Calculated properties

r2SCAN meta-GGA predicts that NaAgHgSiSeTe$_3$ in P1 (remark: doubtful: the cell and its end members may not have kept one structure) has an energy relative to the composition-weighted average of Ag$_2$HgSiSeTe$_3$ and Na$_2$HgSiSeTe$_3$ in their Cm forms of 13.88 meV atom⁻¹.